DFT results

## dimerized Si(100) slab (2×1 reconstruction, one terminal H per dimer atom), band of the antisymmetric deformation of CH3 bonded to Si (6 modes per cell) at the reacting site after the step Si-H* + SiMe3Cl → Si-SiMe3* + HCl, A_cell = 1.2 nm²
r2SCAN+rVV10 results
remark: not checked against measurements; this method's intensities are noisy on Si and Ge, and weak ones by twofold or more; the product may have lower forms
IIR per cell (E ⊥ surface): 3.9 km/mol

## NH2-terminated α-cristobalite SiO2(101) (4.9 NH2/nm²), band of the Si-N stretch of NH bonded to Hf and Si (mixed with the motion of the slab's own bonds; one mode per cell) at the reacting site after the step N-H* + HfCl4 → N-HfCl3* + HCl, A_cell = 1.6 nm²
GGA-PBEsol results
remark: not checked against measurements; one of several forms of this termination; the product may have lower forms
IIR per cell (E ⊥ surface): 39 km/mol

## hydroxylated (001)-oriented monoclinic HfO2 surface with 7.6 × 10¹⁴ bridging OH/cm², band of the bend of OH bonded to two Hf (mixed with the skeletal bend at OH bonded to two Hf; antisymmetric Hf-O stretch of OH bonded to two Hf; the 5th highest in wavenumber of 5 such; one mode per cell) at the reacting site after the step O-H* + HfCl4 → O-HfCl3* + HCl, A_cell = 1.1 nm²
r2SCAN+rVV10 results
remark: not checked against measurements; the product may have lower forms; less sure, as it couples to atoms that were held
IIR per cell (E ⊥ surface): 3.4 km/mol

## β-Si3N4(0001) with 6.0 NH2 and 6.0 NH per nm², band of the C-H stretch of CH3 bonded to N (the lower in wavenumber of 2 such; 2 modes per cell) at the reacting site after the step N-H* + SiMe3(NMe2) → N-SiMe2(NMe2)* + CH4, 1.5 nm² cell
rev-vdW-DF2 results
remark: not checked against measurements; the product may have lower forms
IIR per cell (E ⊥ surface): 120 km/mol